When the Ca_Zr defect in m-zirconia (charge -1, spin 1/2, about C1 symmetry, nucleus: Zr with 7 O at 2.04 to 2.24 Å, 2.12 Å from the atom with the most spin) is calculated with HSE06 (remark: this charge is never the stable one; the isotropic part lacks core polarization), the Zr-91 spin-dipolar hyperfine constant A_dip (A∥ = A_iso + 2A_dip) is 0.61 MHz.